Calculated properties

bare Si(100), with buckled dimers (p(2×2)), Cl atom (in CH3Cl2Si; bonded to Si; one of 2 alike) of reacted SiMeCl3 (split into CH3Cl2Si (on Si) and Cl (on Si)), coverage 0.85 per nm² | HSE06 ΔSCF on r2SCAN+rVV10 geometries (remark: its lab check passed, but had no case like this; other products may be lower) | Cl 2p3/2 binding energy (referenced to the vacuum level of the adsorbate-free surface, calibrated to one measured line) 204.67 eV
beta-Ga2O3 (space group No. 12), Cu_Ga, most stable geometry for each charge state | DD-r2SCAN (remark: the supercell may bias an open shell's anisotropy; not checked against measurements) | rate of change of the formation energy with equibiaxial tensile strain in (001), charge -1, Fermi level at the top of the valence band -65 meV/% | dE^f/dε under [100] uniaxial tension, charge state -1, E_F = E_V 10 meV/%
S-site Ga in free-standing GaS single layer | HSE (remark: such values missed their lab check) | E(0/1−) - E_VBM 1.79 eV | E_CBM - E(0/1−) 1.45 eV | Fermi-level position of the 0/-1 charge-state transition, with the vacuum level as zero -4.99 eV
amorphous InGaZnO4 of low density (5.24 g/cm³), O atom (neighbours Zn at 1.90 Å (which has 4 O), In at 2.06 Å (5 O), In at 2.11 Å (4 O); 2.69 Å from the defect) at an O vacancy holding one H (charge 0; as H on metal; the missing O was bonded to 1 In, 1 Ga and 1 Zn; nearest metals Ga at 1.7 Å, Zn at 1.9 Å, Zn at 2.9 Å, In at 3.1 Å and In at 3.6 Å) | LAK on r2SCAN geometries (remark: not checked against measurements; a learned potential made the glass; it may ionize in a larger cell) | isotropic component of the ¹⁷O hyperfine tensor -94.0 MHz | principal ¹⁷O HFCC (smallest in magnitude) -85.0 MHz | principal ¹⁷O HFCC (middle in magnitude) -85.0 MHz | oxygen-17 principal hyperfine parameter A of largest magnitude -112 MHz
monoclinic HfO2 (space group P21/c), Tc on Hf's site, net spin 1 μB at charge -4 and 0 μB at charge -5 | DD-r2SCAN (remark: one charge is never the lowest (negative U)) | E(4−/5−) - E_VBM 5.66 eV | E_CBM - E(4−/5−) 0.92 eV
amorphous In-Ga-Zn oxide (In:Ga:Zn = 10:1:1), Ga atom (bonded to 4 O; 3.44 Å from the defect) at interstitial H (charge -1; as H on metal; nearest metals In at 1.9 Å, In at 2.3 Å, In at 2.9 Å, Ga at 3.1 Å and Ga at 3.4 Å) | HSE06 on r2SCAN geometries (remark: such values missed their lab check; a learned potential made the glass; usually not the lowest form at this charge) | gallium-71 quadrupolar coupling C_Q -10.5 MHz
RbCu4Se3 (space group P4/mmm), r2SCAN structure | r2SCAN + Boltzmann transport with a constant mean free path (remark: this method missed its lab check; so anisotropic that a polycrystal's value can lie far from the mean) | apparent carrier concentration from the magnitude of the mean Hall coefficient at 295 K 0.534 ×10²² cm⁻³ | Hall mobility per nanometre of carrier mean free path (T = 295 K) 3.51 cm²/Vs
quartz (SiO2) (space group No. 154), Ir_Si | HSE | nearest-neighbour Ir–O distance, charge state +2 1.78 Å | off-centre displacement of the Ir atom at charge +2 0.07 Å | nearest-neighbour Ir–O distance, charge state +1 1.78 Å | off-centre displacement of the Ir atom at charge +1 0.21 Å | nearest-neighbour Ir–O distance, charge state 0 1.89 Å | off-centre displacement of the Ir atom at charge 0 0.01 Å
singly charged C7H5O3 anion in the aqueous phase, singlet, protonated at phenolic O; ligand, in any protonation state: salicylate | ωB97M-V/SMD//B3LYP-D4 with no outer waters | highest occupied molecular orbital (HOMO) energy -8.452 eV | energy of the lowest unoccupied molecular orbital (which may be diffuse) 1.069 eV | solvation free energy (continuum model) -244.0 kJ mol⁻¹ | molecular dipole moment referenced to the center of mass 10.91 D
the first transition state in the aqueous cleavage of the Si-O bond of Si(OH)3-OSi(OH)3 (a cluster model of SiO2) by acid hydrolysis with H3O⁺, 3 further explicit waters, etchant at 1 mol/L, associative path; at this point: Si-O forms and H transfer | ωB97M-V/SMD//B3LYP-D4 | Wiberg bond index (WBI) for the Si-O bond to the departing group 0.44 | intrinsic atomic orbital (IAO) charge on the Si center 1.89 e | IAO charge on the leaving O -0.88 e | WBI of the forming Si–O bond 0.37
an isolated pair of neutral Ti and Tc atoms, lowest electronic state found, relative to the separate atoms | scalar-relativistic MP2 (remark: not checked against measurements; far from CCSD(T), as second order isn't enough) | pair interaction energy at an interatomic distance of 1.2 Å 27.58 eV | pair interaction energy at an interatomic distance of 1.3 Å 11.56 eV
oxygen interstitial defect in amorphous In-Ga-Zn oxide of metal composition In:Ga:Zn = 4:1:1, peroxo species when q = 0, r(O–In) = 2.10, 2.37 Å and, for the partner atom, r(O′–In) = 2.23, 2.28 Å | HSE06 (relaxed in HSE06) (remark: a learned potential made the glass; not checked against measurements, and a related check on crystals missed; one site in one model; a lower form of another sort isn't counted) | E_CBM - E(0/1−) 0.48 eV | E_CBM - E(1−/2−) 1.51 eV | E(0/1−) - E_VBM 1.92 eV | E(1−/2−) - E_VBM 0.88 eV
amorphous Ta2O5 film surface with an areal OH density of 4.7/nm², reaction SiMe3(NMe2) → SiMe3* + NMe2* (SiMe3(NMe2) = (dimethylamino)trimethylsilane), simulation cell cross-section 1.27 nm² | HSE06-D3(BJ)//r2SCAN+rVV10 (remark: not checked against measurements; one patch of a glass that a learned potential made; the slab has a lower form) | reaction energy to the adsorbed products, relative to the separated reactants -1.42 eV
SiO on Al-terminated Al3Ta(110) | r2SCAN+rVV10//rev-vdW-DF2 (remark: the same calculation in rev-vdW-DF2 missed its lab check) | adsorption energy E_ads (negative = bound) -2.51 eV | ΔE_f (vs. H2O(g), SiH4(g), H2(g)) -0.76 eV
cleavage of the Si–C bond in SiF3-CH3, a molecular model of low-k organosilicate glass, by the F⁻ ion in water, 1 further explicit water, etchant at 1 mol/L, associative path | ωB97M-V/SMD//B3LYP-D4 (remark: this method missed its lab check; with so few waters the separated reactants lie too high, so the etchant seems too reactive) | electronic energy of the reactant complex relative to the isolated reactants -8.6 kJ mol⁻¹ | electronic energy of adduct IM1 with respect to the separated reactants -88.5 kJ mol⁻¹ | electronic energy ΔE of intermediate 2 (adduct) referenced to the free reactants -63.1 kJ mol⁻¹ | electronic energy of transition state 3, where the silicon–carbon bond breaks and hydrogen is transferred, relative to infinitely separated reactants 37.0 kJ mol⁻¹ | E_elec(PC) rel. to isolated reactants -186.6 kJ mol⁻¹
non-crystalline silicon oxycarbide containing 9 atom % C but no H (simulation cell Si42C10O64), reaction Si-O + NH3 → Si-NH2 + H-O of one molecule with one Si-O bond, one bond chosen as representative, 1.61 Å long, coordination 4 O at the attacked Si and 2 Si at the leaving O, angle at that O 122° | r2SCAN on r2SCAN+rVV10 geometries (remark: the same calculation in r2SCAN+rVV10 missed its lab check on reaction energies; the glass is a bond-switching model; other bonds change too) | energy change on reaction, starting from the free gas and the gas-free glass (negative when favoured) 1.19 eV